DFT results

compound & space group & theory & static refractive index n(0) & electronic part of the relative permittivity (ε_el) & refractive index at a wavelength of 589 nm & long-wavelength Δn & optical birefringence at 589 nm & Abbe number \\
\hline
Na3CuO3 & P42/mnm & r2SCAN shifted to the HSE06 gap & 1.99 & 3.94 & 2.19 & 0.512 & 0.733 & 3.9 \\